With DFT-LDA, we obtain for beta-copper mercury iodide [I-42m] (+3% uniaxial strain along [001]) a lowest optical phonon at the zone centre (negative if imaginary) of 39.30 cm⁻¹.
Calculations on dhcp palladium (-1.6% uniaxial strain along [11-20]) with r2SCAN meta-GGA yield a lowest optical phonon at the zone centre (negative if imaginary) of 43.91 cm⁻¹.
Calculations on monoclinic MgAgAl4 [C2/m] with r2SCAN meta-GGA yield a lowest optical phonon at the zone centre (negative if imaginary) of 84.35 cm⁻¹.
With PET-OMat-S (machine-learned potential), we obtain for rhombohedral Pb3MgGeTe5 [R3m] a lowest optical phonon at the zone centre (negative if imaginary) of -28.36 cm⁻¹.
With DFT-LDA, we obtain for cubic RbKCl2 [Fm-3m] a lowest optical phonon at the zone centre (negative if imaginary) of 105.1 cm⁻¹.
With HSE06 hybrid DFT, we obtain for Cr3Ge [Pm-3n] a lowest optical phonon at the zone centre (negative if imaginary) of 160.0 cm⁻¹.
Calculations on RbAgBr2 [P4/nmm] with r2SCAN meta-GGA yield a lowest optical phonon at the zone centre (negative if imaginary) of 23.09 cm⁻¹, a mean electronic relative permittivity of 3.190, a long-wavelength refractive index (mean over directions) of 1.786 and a birefringence (extraordinary less ordinary index) of -0.055.
With GGA-PBEsol, we obtain for rhombohedral CaMnF6 [R-3] (remark: doubtful: two programs disagree under PBEsol) a lowest optical phonon at the zone centre (negative if imaginary) of 76.16 cm⁻¹.
Calculations on tetragonal SrAgBi [I4_1md] (at 4 GPa) with GGA-PBEsol yield a lowest optical phonon at the zone centre (negative if imaginary) of 14.75 cm⁻¹.
Calculations on Ag2ZnGeTe4 [I-4] with GGA-PBEsol yield a lowest optical phonon at the zone centre (negative if imaginary) of 28.56 cm⁻¹.
With GGA-PBEsol, we obtain for tetragonal Cd2SnSiBi4 [I-42m] a lowest optical phonon at the zone centre (negative if imaginary) of 10.71 cm⁻¹.
Calculations on tetragonal MoMnAl [I4mm] with GGA-PBEsol yield a lowest optical phonon at the zone centre (negative if imaginary) of 242.0 cm⁻¹.
With r2SCAN meta-GGA, we obtain for rhombohedral Co2PdSn4 [R-3m] (+1.5% biaxial strain in the (0001) plane) a lowest optical phonon at the zone centre (negative if imaginary) of 88.05 cm⁻¹.
Calculations on PdPtSb [F-43m] with GGA-PBEsol yield a lowest optical phonon at the zone centre (negative if imaginary) of 134.6 cm⁻¹.
With r2SCAN meta-GGA, we obtain for tetragonal Fr2PbCl4 [I4/mmm] a lowest optical phonon at the zone centre (negative if imaginary) of 20.53 cm⁻¹.
Calculations on HgSbP [R3m] with GGA-PBEsol yield a lowest optical phonon at the zone centre (negative if imaginary) of 34.43 cm⁻¹.